DFT results

compound; symmetry; system; method; remark; result
β-Si3N4(0001) surface terminated with 6.0 NH2 and 6.0 NH per nm²; -; "band of the symmetric N-H stretch of NH2 bonded to Hf (the higher in wavenumber of 2 such; one mode per cell) at the reacting site after the step N-HfCl2(NH2)* + NH3 → N-HfCl(NH2)2* + HCl (earlier: HfCl4 binds at N-H and loses Cl as HCl, then NH3 replaces the grafted group's Cl with NH2, releasing HCl), 1.5 nm² cell"; r2SCAN+rVV10; "such values missed their lab check in r2SCAN+rVV10; the product may have lower forms"; "harmonic wavenumber 3490 cm-1; anharmonic wavenumber (Morse estimate) 3331 cm-1; harmonic wavenumber with D in place of H 2524 cm-1"
pristine copper (110) substrate; -; "N atom (in C2H6N; bonded to 2 C, and to 2 Cu of the surface) of the adsorbed product of the step SiMe3(NMe2) → SiMe3* + NMe2*, coverage 0.93 per nm²"; PBEsol ΔSCF on r2SCAN+rVV10 geometries; "not checked against measurements; the product may have lower forms"; core-level N 1s binding-energy shift (relative to N bonded to 2 C and Si in gaseous SiMe3(NMe2), after adding the adsorbate-free surface's work function) -1.42 eV
monoclinic gallium oxide; -; complex of a nitrogen-on-oxygen substitution and a chlorine-on-oxygen substitution (N_O–Cl_O), charge +1, spin 1/2, on the O site with 3 Ga at a mean 1.91 Å and the O site with 3 Ga at a mean 1.87 Å, about C1 symmetry, nucleus: Ga with 4 O at 1.82 to 1.88 Å, 3.4 Å from the atom with the most spin; DD-PBE0 on HSE06 geometries; -; "quadrupole coupling eQVzz/h of ⁶⁹Ga 18.2 MHz; net spin on the atom (in its Voronoi cell) -0.001 electrons"
monoclinic ZrO2; P21/c; Cl on O's site next to Ta on Zr's site, charge -2, on the O site with 3 Zr at 2.05 to 2.16 Å, atom: O with 3 Zr at 2.04 to 2.34 Å and 1 Ta at 2.18 Å, 2.2 Å from the defect; r2SCAN; -; "Bader charge of O (ground state) -1.33 e; change in the Bader charge of O (from the perfect crystal) 0.03 e"
clean Ge(100)-p(2×2) surface with asymmetric dimers; -; O atom (bonded to 2 O) of intact adsorbed O3, coverage 0.78 per nm²; r2SCAN ΔSCF on r2SCAN+rVV10 geometries; "not checked against measurements; at best metastable, as a reacted form is lower"; initial-state part of the O 1s shift (relative to O bonded to 2 O in gaseous O3) -5.29 eV
SrO-terminated tetragonal SrTiO3(001), initially bare, with 0.8 O per nm² each replaced by 2 F; -; removal of one surface atom as SrF2(g), 1.21 nm² cell; rev-vdW-DF2//r2SCAN+rVV10; "not checked against measurements; an upper bound"; removal energy (at the easiest site found, with any ligands taken from the surface) 5.23 eV
bare (10-10) face of hexagonal wurtzite ZnO; -; ligand transfer O* + PF5 → O-PF4* + F*, which hands F to a top Zn atom (originally bonded to 3 O), 1.34 nm² cell; transition-state theory on RPBE//r2SCAN+rVV10; not checked against measurements; "log10 of the rate constant of crossing the barrier in s⁻¹ (from the adsorbed state, 150 °C) 9.9; log10 of the rate constant of crossing the barrier in s⁻¹ (from the adsorbed state, 250 °C) 10.5; log10 of the rate constant of crossing the barrier in s⁻¹ (from the adsorbed state, 350 °C) 10.9"
InGaZnO4 (IGZO); P2/m, No. 10; vacant oxygen site (Va_O), Ga and Zn ordered in rows, charge +1, spin 1/2, on the O site with 3 In and 1 Zn at a mean 2.12 Å, about Cs symmetry, nucleus: In with 5 O at 2.12 to 2.20 Å, with the most spin; PBEsol on HSE06 geometries; this charge is never the stable one; "quadrupole coupling eQVzz/h of ¹¹⁵In 175 MHz; net spin on the atom (in its Voronoi cell) 0.115 electrons"
a-GaZnO (Ga:Zn = 5:1); -; "Ga atom (neighbours O at 1.84, 1.84 and 1.86 Å; nearest metal Ga at 2.70 Å; 1.93 Å from the defect) with the most spin in its sphere at an O vacancy holding one H (charge 0; as H on metal; the missing O was bonded to 3 Ga and 1 Zn; nearest metals Ga at 1.6 Å, Ga at 1.9 Å, Ga at 2.0 Å, Zn at 2.6 Å and Ga at 3.5 Å)"; HSE06 on r2SCAN geometries; "a learned potential made the glass; this form is never the stable one in HSE06"; "net s spin on the atom (in its PAW sphere) 0.107 electrons; net p spin on the atom (in its PAW sphere) 0.117 electrons; net d spin on the atom (in its PAW sphere) 0.016 electrons"
silicon (100) surface in the 2×1 reconstruction with one chlorine atom bonded to each dimer atom; -; "F atom (in F5Ta; bonded to Ta; F-Ta 1.83 Å) of reacted TaF5 (turned into ClF5Ta (with Cl from the slab, on Si)), coverage 0.85 per nm²"; PBEsol ΔSCF on r2SCAN+rVV10 geometries; "its lab check passed, but had no case like this; other products may be lower"; core-level F 1s binding energy (from the vacuum level of the adsorbate-free surface, calibrated to one measured line) 691.79 eV
amorphous Al2O3 between TaN(001) electrodes with 4.8 more O per nm²; -; "interstitial F (2.0 Å into the amorphous Al2O3 from the electrode's outer plane; nearest its centre are F at 0.0 Å, Al at 1.7 Å and Ta at 2.2 Å) in a stack"; PBEsol on r2SCAN geometries; "atoms' shifts narrowly missed their lab check; one small model of the interface; the stack has a lower, rebuilt form"; "initial-state Al 2p binding-energy shift caused by the defect (one atom 3.4 Å from the defect's centre) -0.07 eV; initial-state Ta 4f binding-energy shift caused by the defect (one atom 3.4 Å from the defect's centre) 0.11 eV; initial-state N 1s binding-energy shift caused by the defect (one atom 3.5 Å from the defect's centre) -0.17 eV"
a-InGaZnO (In:Ga:Zn = 3:1:1); -; "16 O atoms (those within 4 Å of the defect) at an O vacancy holding two H (charge 0; as two H on metals; the missing O was bonded to 3 In and 1 Zn; nearest metals In at 2.1 Å, In at 2.1 Å, Zn at 2.3 Å, In at 2.5 Å and Zn at 2.9 Å)"; r2SCAN; "not checked against measurements; a learned potential made the glass"; mean initial-state O 1s binding-energy shift (relative to the same atoms without the defect) 0.00 eV
reaction Al(C2H5)3Cl* + ZrCpCl2* → Zr(C2H5)CpCl2* + Al(C2H5)2Cl* on Al-terminated D023-ZrAl3(110); -; -; harmonic transition-state theory on r2SCAN+rVV10//rev-vdW-DF2; "the same calculation in rev-vdW-DF2 missed its lab check on barriers; a bond is so stretched that an adsorbate may be little more than its pieces; further bonds break past the saddle"; log10 of the backward rate constant in s⁻¹ (300 °C, per site at unit coverages) -1.8
bcc Mo symmetric tilt Σ9 (221)/[1-10] GB with Ga solute; -; substituting for Mo 1.8 Å from the boundary plane, one solute atom per 0.89 nm²; r2SCAN; this method missed its lab check; segregation energy from a substitutional site in bulk Mo (negative if bound) -0.48 eV
adsorbed Ni(CH3)Cl on Al-terminated NiAl(100); -; -; rev-vdW-DF2; this method missed its lab check; formation energy (against Ni(s), CH4(g), HCl(g) and H2(g)) -2.33 eV
Sn at the symmetric (20-21)[1-210] tilt GB in Ru (hcp); -; substituting for Ru, 1.39 solute atoms per nm²; r2SCAN; -; "shortest Sn-Ru distance 2.74 Å; Bader charge of the Sn solute 0.59 e; expansion normal to the boundary, relative to the clean one 0.05 Å"
reaction Cu(P(CH3)3)(acac)* → Cu(CH3C(O)CHC(CH2)O)(P(CH3)3)* + H* on Al-terminated θ-CuAl2(001) precovered with 15.9 Al per nm²; -; 1.83 nm² cell, acac: acetylacetonate; harmonic transition-state theory on RPBE//rev-vdW-DF2; "the surface itself rearranges; may be too fast, as any rise to the separated fragments isn't counted"; log10 of the reaction probability per collision from the gas (300 °C) -8.9
gaseous MgC13H30N4Si2, the monomer of Mg2(hmds)2(C7H12N3)2 (C7H12N3 has SMILES C1CN=C2[N-]CCCN2C1); -; from the crystal with space group Pbca, 4 formula units per primitive cell, an ordered model of a disordered crystal; rev-vdW-DF2; -; dipole moment 5.56 D
solid SrF2; Fm-3m; etch reaction SrF2(s) + HNMe2(g) → SrF(NMe2)(g) + HF(g); RPBE//r2SCAN+rVV10; only r2SCAN+rVV10 has a lab check's verdict; overall reaction energy per atom removed 4.98 eV
AlPt; P2_13, No. 198; free-standing 3.1 nm thick (110) film, 54 atomic layers, both faces Al-terminated and cut 0.65 Å above the next Al/Pt layer; r2SCAN; this method missed its lab check on elements' work functions; work function 4.71 eV
h-boron nitride; P6_3/mmc, No. 194; complex of an oxygen-on-nitrogen substitution and a beryllium-on-boron substitution (O_N–Be_B), at the measured lattice, charge 0; r2SCAN; such values missed their lab check, which had only other elements; "initial-state B 1s binding-energy shift from the perfect crystal (mean over 2 atoms 1.9 Å from the defect's centre) 1.27 eV; initial-state B 1s binding-energy shift from the perfect crystal (mean over 2 atoms 2.7 Å from the defect's centre) -0.38 eV; initial-state B 1s binding-energy shift from the perfect crystal (mean over 2 atoms 3.2 Å from the defect's centre) -0.54 eV; initial-state B 1s binding-energy shift from the perfect crystal (one atom 3.6 Å from the defect's centre) 0.38 eV"
clean GaAs(111)A-2×2; -; "reaction Ga(CH3)3(g) → Ga(CH3)2* + CH3* (dissociative adsorption; Ga(CH3)2 goes to the As atom and CH3 to the Ga atom) at two bonded surface atoms (bare Ga and bare As), 1.66 nm² cell"; ωB97M-V//r2SCAN+rVV10; r2SCAN+rVV10 missed its lab check on barriers; "activation barrier (from the adsorbed state) 0.14 eV; transition-state energy (relative to the separated reactants) -0.58 eV; reverse barrier 0.61 eV; overall barrier (largest rise from any state to a later one) 0.14 eV"
reaction Al(CH3)3* → Al(CH3)2* + CH3* on Al-terminated RuAl(100) precovered with 2.5 (EtCp) per nm²; -; 1.61 nm² cell; RPBE//rev-vdW-DF2; "the barrier may be far too high, as the path may not begin at the reactant's lowest pose; the saddle has no imaginary mode on a rigid slab; the layer rearranges into a higher form than its reference, and a lower one may exist; the search may have missed a lower arrangement of the layer; the reactant is unbound in this method, so this means little"; activation barrier from the adsorbed reactant 1.89 eV
the reaction Al(CH3)2Cl2* + NiCl* → Al(CH3)Cl2* + Ni(CH3)Cl* on Al-terminated Ni2Al3(10-11); -; -; harmonic transition-state theory on rev-vdW-DF2; "this method missed its lab check on barriers; the saddle is only one stage's, and another may be higher; DFT didn't follow the whole path"; "log10 of the forward rate constant in s⁻¹ (200 °C, per site at unit coverages) 8.6; log10 of the forward rate constant in s⁻¹ (300 °C, per site at unit coverages) 9.2; log10 of the forward rate constant in s⁻¹ (400 °C, per site at unit coverages) 9.7; log10 of the backward rate constant in s⁻¹ (300 °C, per site at unit coverages) 6.2"
α-cristobalite SiO2(101) slab with a surface concentration of 4.9 F atoms per nm²; -; ligand transfer F* + CH3OH → OCH3* + HF, which hands OCH3 to a top Si atom (originally bonded to 3 O and 1 F), 1.63 nm² cell; ωB97M-V//r2SCAN+rVV10; not checked against measurements; "adsorption energy before reaction (negative if bound) -0.43 eV; reaction energy (from the separated reactants to the separated products) 0.22 eV; reaction energy (from the separated reactants to the adsorbed products, before desorption) -0.06 eV; desorption energy of the gaseous product 0.28 eV"
AlN (aluminum nitride); -; complex of the nitrogen self-interstitial and the nitrogen self-interstitial (N_i–N_i), charge +2, Cs symmetry, local vibrational mode: the 2nd highest of 4, shared by the defect's N and N; RPBE at r2SCAN's lattice; -; harmonic wavenumber 1327 cm-1
wet-etch step cleaving the Ge-H bond of Ge(SiH3)3-H (SiGe cluster model) with HF and H3O⁺ in water; -; 3 further explicit waters, etchant at 1 mol/L, its parts already together, direct path with no adduct; LC-ωPBE-D3(BJ)/SMD//B3LYP-D4; "this method missed its lab check; the change with temperature is unreliable; ωB97M-V's barriers for Ge and SiGe are far above those from measured etch rates"; log10 of the Eyring rate per bond in s⁻¹ (80 °C, 1 mol/L of preassociated etchant) -10.3
orthorhombic antimony trisulfide; -; interstitial boron atom (B_i), in the growth that favours it most, with chemical potentials relative to the elements of -0.45 eV for B; r2SCAN+rVV10 with HSE06 band edges; "a lower state may be missing; not checked against measurements"; "formation energy with Fermi level at valence band top (charge +3) -1.84 eV; formation energy with Fermi level at valence band top (charge +2) -0.70 eV; formation energy with Fermi level at valence band top (charge +1) -0.14 eV; formation energy with Fermi level at valence band top (charge -1) 2.77 eV; formation energy with Fermi level in mid gap 0.77 eV"
bare hexagonal La2O3(0001); -; ordered monolayer of the carboxylic acid C19H38O2 (R-COOH → RCOO* + H*, R = octadecyl, H* on a surface anion), 2.99 molecules per nm², 2 per cell; BEEF-vdW on rev-vdW-DF2 geometries; "not checked against measurements; includes a rearrangement of the surface"; reaction energy per molecule (from the uncoated surface and the gas, negative if favourable) -2.71 eV
a-InGaZnO (In:Ga:Zn = 1:1:4); -; "Ga atom (bonded to 5 O; 3.30 Å from the defect) at interstitial H (charge -1; as a hydroxyl; nearest metals Zn at 2.3 Å, Zn at 2.5 Å, Zn at 2.5 Å, Zn at 2.6 Å and Zn at 2.9 Å)"; r2SCAN; "such values missed their lab check; a learned potential made the glass; metals trap two of the electrons, and in HSE06 such forms are almost never as stable as charge +1; includes a lasting rearrangement of the glass"; "quadrupole coupling C_Q of ⁷¹Ga 17.6 MHz; field-gradient asymmetry η 0.46"
TiSi2 (titanium disilicide); Cmcm, No. 63; cleavage on the (110) plane, C49 structure, axes a < c < b, cut between atomic planes 0.70 Å apart, with Ti outermost on both sides; r2SCAN; "not checked against measurements; r2SCAN probably overstates the clean faces' magnetism"; "relaxed work of separation (both faces together, in the 1×1 cell) 3.90 J/m²; rigid work of separation (both faces together, unrelaxed) 4.33 J/m²; peak traction (in rigid separation) 28.9 GPa; opening at the peak traction 0.56 Å; rigid work of separation per broken bond 0.67 eV"
a-InZnO (In:Zn = 1:2); -; "Zn atom (bonded to 4 O; 3.43 Å from the defect) at interstitial H (charge -1; as H on metal; nearest metals Zn at 1.9 Å, In at 1.9 Å, Zn at 1.9 Å, Zn at 3.2 Å and Zn at 3.2 Å)"; HSE06 on r2SCAN geometries; "such values missed their lab check; a learned potential made the glass; usually not the lowest form at this charge; includes a lasting rearrangement of the glass; the sign means little, as η is near 1"; quadrupole coupling C_Q of ⁶⁷Zn -10.8 MHz